First-principles data

| Crystal | Symmetry | Method | Remark | Mixing enthalpy with respect to P21/m BaGaSnSb₃ and P21/m BaGaGeSb₃ [meV per atom] |
|---|---|---|---|---|
| SnGa₂Ba₂GeSb₆ | Pm | MS2 | doubtful: it includes the strain energy of another functional's geometry | 2.088 |